## SnSi2 (I41/amd), (110) surface, 3.5 Å film
r2SCAN meta-GGA results
density of states within about 0.2 eV of the Fermi level: 0.513 states/eV per atom

## hexagonal rhodium germanide (RhGe) (No. 186), (11-20)-oriented surface, 5.6 Å thin film
DFT-LDA results
density of states within about 0.4 eV of the Fermi level: 0.765 states/eV per atom